{"compound": "KBaBi", "space_group": "No. 216", "method": "DFT (r2SCAN)", "shear modulus [GPa]": 9, "Young's modulus [GPa]": 24}
{"compound": "Li3Al4AsS6", "space_group": "No. 146", "system": "temperature: 300", "method": "DFT (r2SCAN)", "lattice thermal conductivity along c at 300 K by the Boltzmann equation in r2SCAN [W/(m K)]": 19.08}
{"compound": "CdAs2", "space_group": "P41212", "system": "temperature: 300, bands: hse06, carriers: holes, doping: 19", "method": "AMSET without the carriers' screening of phonons (r²SCAN's bands fitted to HSE06's, with spin-orbit coupling)", "Seebeck coefficient with 10¹⁹ holes per cm³ at 300 K by AMSET [μV/K]": 376, "peak power factor with holes at 300 K by AMSET [μW/(cm K²)]": 18.9, "peak power factor with holes at 300 K by AMSET along the best axis [μW/(cm K²)]": 25.6, "ratio of the best axis's peak power factor with holes at 300 K by AMSET to the worst axis's at that doping": 1.7, "peak figure of merit with holes at 300 K for an assumed lattice": 0.46}
{"compound": "Na2LiMnF5", "space_group": "Ima2", "method": "r²SCAN+U", "volume [Å³/atom]": 12.4}
{"compound": "KGeB3", "space_group": "No. 166", "method": "DFT (r2SCAN)", "volume [Å³/atom]": 13.4}
{"compound": "defect chalcopyrite mercury gallium selenide", "method": "DD-r²SCANH with spin-orbit coupling", "calculated band gap [eV]": 1.98, "observed": "band gap 1.95 eV (single crystal, photoelectric measurements)"}
{"compound": "rock-salt HfN", "space_group": "Fm-3m", "system": "compare: structure", "method": "LDA against the same structure relaxed again", "energy in LDA above the lower structure in its try's report [meV per atom]": 16}
{"compound": "ilmenite-type CuVO3", "space_group": "No. 148", "system": "gap: G0W0, wavelength: 589, thickness: 30", "method": "r²SCAN+U", "calculated Kane energy of the transition across the least direct gap [eV]": 0.06}
{"compound": "SnBi8Se", "space_group": "No. 160", "method": "r²SCAN+rVV10", "bulk modulus [GPa]": 34}
{"compound": "Mg4Pd3Cu", "space_group": "Im-3m", "method": "DFT (r2SCAN)", "net moment [μB/atom]": 0.00}
{"compound": "CdZn2(CN2)3", "space_group": "No. 22", "method": "DFT (r2SCAN)", "volume [Å³/atom]": 14.2}
{"compound": "Sc4Tc3Ni", "space_group": "No. 229", "method": "DFT (r2SCAN)", "net moment [μB/atom]": 0.00}
{"compound": "ilmenite iron(II) titanate", "system": "(0001) face", "method": "DFT (r2SCAN)", "surface energy [J/m2]": 0.74}
{"compound": "Fe2ZnGa4Ge", "space_group": "No. 58", "system": "temperature: 600, bands: hse06, carriers: holes, doping: 19", "method": "AMSET without the carriers' screening of phonons (r²SCAN's bands fitted to HSE06's, with spin-orbit coupling)", "Seebeck coefficient with 10¹⁹ holes per cm³ at 600 K by AMSET [μV/K]": 436, "peak power factor with holes at 600 K by AMSET [μW/(cm K²)]": 40.3, "peak power factor with holes at 600 K by AMSET along the best axis [μW/(cm K²)]": 68.4, "ratio of the best axis's peak power factor with holes at 600 K by AMSET to the worst axis's at that doping": 25.2, "peak figure of merit with holes at 600 K for an assumed lattice": 1.40}
{"compound": "Dy2ScAlTeSe5", "space_group": "No. 8", "method": "r²SCAN, of the electrons alone, at long wavelengths", "birefringence": 0.141, "refractive index": 3.070}
{"compound": "Rh8Zn3Si5", "space_group": "No. 146", "method": "DFT (r2SCAN)", "density [g/cm³]": 9.10, "energy above competing phases [meV/atom]": 83, "cohesive energy [eV/atom]": 5.13, "states at Fermi level [per eV per atom]": 0.51}
{"compound": "CaCd3Ti2Sn2O12", "space_group": "P1", "system": "(1-12) surface", "method": "DFT (r2SCAN)", "surface energy [J/m2]": 1.28}
{"compound": "Sr3La2Te10", "space_group": "I4/mmm", "method": "DFT (r2SCAN)", "least plasma energy over polarisations [eV]": 0.53, "ratio of the second-greatest to the greatest of the three principal plasma energies": 1, "share of sunlight that a flat surface absorbs [%]": 45, "plasmonic quality −ε1/ε2 at 1064 nm": 3.49, "reflectance at 1064 nm [%]": 69, "contrast of the reflectance between polarisations at 1064 nm [points]": 73}
{"compound": "KHI2", "space_group": "No. 166", "method": "r²SCANh", "remark": "without LO-TO splitting", "top optical phonon [cm-1]": 657}
{"compound": "Ag2Ge2Sb2Se5S", "space_group": "No. 7", "method": "DFT (r2SCAN)", "density [g/cm³]": 5.61, "energy above competing phases [meV/atom]": 37, "cohesive energy [eV/atom]": 3.07}
{"compound": "Ga2As2HBr", "space_group": "No. 160", "method": "an independent-particle absorption spectrum (r²SCAN+rVV10, shifted to HSE06's gap)", "calculated height of the onset of absorption above the band gap [eV]": 0.04, "birefringence at 589 nm": 0.537, "refractive index at 589 nm": 2.99}
{"compound": "K5MnZrTaO5F6", "space_group": "P4/nmm", "system": "(100) surface", "method": "r²SCAN+U+rVV10", "surface energy [J/m2]": 0.92}
{"compound": "Ta2Nb8O7", "space_group": "No. 123", "method": "DFT (r2SCAN)", "bulk modulus [GPa]": 240}
{"compound": "Mg2ZnF6", "space_group": "No. 136", "system": "temperature: 300", "method": "hybrid DFT (HSE06)", "lattice thermal conductivity in its best direction at 300 K by the Boltzmann equation in HSE06 [W/(m K)]": 9.30, "mean lattice thermal conductivity with one isotope of each element at 300 K by the Boltzmann equation in HSE06 [W/(m K)]": 8.57, "share of the heat-carrying phonons' scattering that is by four-phonon collisions at 300 K by the Boltzmann equation in HSE06 [%]": 6.9, "free path beyond which half of the heat is carried at 300 K by the Boltzmann equation in HSE06 [nm]": 21.0, "lattice thermal conductivity along a at 300 K by the Boltzmann equation in HSE06 [W/(m K)]": 7.97, "lattice thermal conductivity along b at 300 K by the Boltzmann equation in HSE06 [W/(m K)]": 7.97}